Simulation summary

[GGA-PBEsol] Zr3Al (Pm-3n): formation energy = -0.26 eV/atom
[r2SCAN+rVV10] KSbO2 (C2/c): formation energy = -1.70 eV/atom
[derived from AMSET without the carriers' screening of phonons (r2SCAN's bands fitted to HSE06's, with spin-orbit coupling), and from the phonons' Boltzmann equation (r2SCAN+rVV10)] PdAu2SiSe4 (Ibam), temperature: 300: ZT_max (p-type, T = 900 K, κph scaled from 300 K) = 1.09
[phonons alone in PBEsol, with the spins held in order, at 300 K] Co3Ni4Zn (I4/mmm): ρph(300 K) = 4.04 micro-ohm cm, electronic mean free path ℓ (300 K, phonon scattering only) = 36.1 nm
[G0W0@r2SCAN (with r2SCAN's spin-orbit coupling added)] Ag2HgGeTe2S2 (C2): calculated G0W0+SOC direct band gap = 0.74 eV, smallest vertical gap minus band gap by single-shot GW including spin-orbit effects = 0.00 eV
[r²SCAN] Al3BC (P63cm): ρ = 2.86 g/cc, decomposition energy (negative if stable) = -77 meV per atom, cohesion energy = 5.11 eV/atom
[r²SCAN] Pd3CuH4(0 1 0) surface (Pbam): surface energy γ = 0.65 J m-2
[r2SCAN+DMFT at 600 K, paramagnetic, with an assumed rate for phonons] Ru2O3F (Amm2), double counting: following, bands: r2scan, kelvin: 600 (remark: with mostly assumed scattering): DMFT resistivity in the paramagnetic state at 600 K = 151 micro-ohm cm
[r2SCAN+rVV10, for the best-conducting or the mean polarisation] Sr4Bi3Te (Im-3m) (remark: above a zero of ε1 at 1.77 eV that is too damped to count): energy of the lowest-lying plasmon mode for the most conducting or the mean polarization = 10.51 eV
[r²SCAN] Cs2Sc(HPO3)2Cl (P-3m1): shear modulus = 15 GPa, Young's modulus (Y) = 37 GPa
[r²SCAN] Zn15In2P12 (F222): formation energy = -0.27 eV/atom
[r2SCAN with the coupling to phonons] Y4As3 (R-3m): electronic specific heat coefficient γ calculated with r2SCAN = 7.44 mJ/(mol K²)